r2SCAN+D4 gives Mg2Cd3Se2Te3(100) surface in I-4m2 (8.9 Å thick) an ionization potential of 5.9 eV. DFT-PBEsol predicts that NaIO3(100) surface in Pnma (12.8 Å thick) has an ionization potential of 7.1 eV. rMS-RPBEl gives MgCd2Se2Te(11-20) surface in P3m1 (4.4 Å thick) an ionization potential of 5.8 eV. vdW-DF-cx predicts that a sheet of HgPH3 in P21/m (2 layers) has an ionization potential of 5.3 eV. DFT-PBEsol predicts that RbNaO(100) surface in P4/nmm (8.1 Å thick) has an ionization potential of 2.0 eV. DFT (r2SCAN) predicts that CdSiN2(010) surface in Pna21 (6.7 Å thick) has an ionization potential of 5.7 eV. LDA+SOC gives a sheet of BiScTe3 in R3m (1 layer) (remark: doubtful) an ionization potential of 5.2 eV. TASK gives NaLuSe2(11-20) surface in R-3m (6.0 Å thick) an ionization potential of 4.6 eV. DFT (r2SCAN) predicts that YGaSe2(11-20) surface in R-3m (8.1 Å thick) has an ionization potential of 4.3 eV. hybrid DFT (HSE06) gives a two-dimensional structure of Ga3TeSeS (remark: doubtful) an ionization potential of 5.7 eV. HSE12s predicts that BaGdO3(10-10) surface in R-3c (7.1 Å thick) (remark: doubtful: this k-mesh is coarse for a metal) has an ionization potential of 5.1 eV. MS-PBEl gives PbZrO3(110) surface in P21/c (8.7 Å thick) an ionization potential of 4.9 eV. hybrid DFT (HSE06) predicts that Ca4O3F2(001) surface in C2/m (14.3 Å thick) has an ionization potential of 6.1 eV. DFT (r2SCAN) gives Tl2ZnSnSe4(100) surface in I-42m (8.0 Å thick) an ionization potential of 6.1 eV. DFT (r2SCAN) gives pyrite-type GeN2(001) surface (7.0 Å thick) an ionization potential of 5.1 eV. HISS predicts that Bi2Te2Se(100) surface in P21/m (12.3 Å thick) has an ionization potential of 5.6 eV. HLE17 gives a sheet of SrThBr6 in Pmma (2 layers) an ionization potential of 8.3 eV. rev-vdW-DF2 predicts that a (001) surface slab of GaBr2 (≈10 Å thick, Br → I substitution at the outermost Br sites) has an ionization potential of 6.4 eV. BEEF-vdW predicts that Sr4PbSe5(100) surface in I4/m (9.8 Å thick) has an ionization potential of 4.6 eV. hybrid DFT (HSE06) gives a (11-20) surface slab of HgBiAs (≈8 Å thick, Hg → Cd substitution at the outermost Hg sites) an ionization potential of 4.2 eV. DFT (LDA) predicts that the (010) surface of BiIn3Se6 in P21/m (4.1 Å film) has an ionization potential of 5.6 eV. DFT-PBEsol predicts that InAlSe2(001) surface in C2/c (22.1 Å thick) has an ionization potential of 4.4 eV. TASK predicts that KIrSe2(11-20) surface in R-3m (11.6 Å thick) has an ionization potential of 3.3 eV. DFT-PBEsol predicts that NaCaClBr2(100) surface in Cmcm (8.2 Å thick) has an ionization potential of 6.2 eV. hybrid DFT (HSE06) predicts that ScAgF4(010) surface in P21/c (5.2 Å thick) has an ionization potential of 8.0 eV. DFT (r2SCAN) gives In4AlSb5(100) surface in I-4m2 (6.9 Å thick) an ionization potential of 4.8 eV. r2SCAN+rVV10 gives the (100) surface of MnZn2N3 in Cmc21 (4.7 Å film) (remark: not the ground state) an ionization potential of 4.5 eV. HSEsol+SOC predicts that Pb5S3Se2(100) surface in C2/m (12.2 Å thick) has an ionization potential of 5.3 eV. mBEEF predicts that Cd3Hg2S2Te3(11-20) surface in R3m (8.8 Å thick) has an ionization potential of 5.7 eV. r2SCAN+D3(BJ)-ATM gives a two-dimensional structure of Ca2CdI6 in C2/m (1 monolayer) an ionization potential of 6.9 eV. HISS gives In3Ga2As2Sb3(100) surface in I-4m2 (8.7 Å thick) an ionization potential of 5.1 eV. DFT (r2SCAN) predicts that Ga substituting for In (site 1 of 4) in a sheet of In4Se3S (25% Ga) (remark: doubtful) has an ionization potential of 6.2 eV.